Simulation summary

With rMS-RPBEl, we obtain for TiPt in Pnma, orthorhombic (remark: doubtful: it includes the strain energy of another functional's geometry) an E_f of -1.0 eV atom⁻¹.
With DFT-r2SCAN, we obtain for La4Ag3Cu in P4/mmm, tetragonal an E_f of -0.2 eV atom⁻¹.
With PET-OMAD-S (machine-learned potential), we obtain for Ga3NAsSb in Cm, monoclinic an E_f of -0.1 eV atom⁻¹.
With MACE-MPA-0 (machine-learned potential), we obtain for CsNaPH in P3m1 an E_f of -0.4 eV atom⁻¹.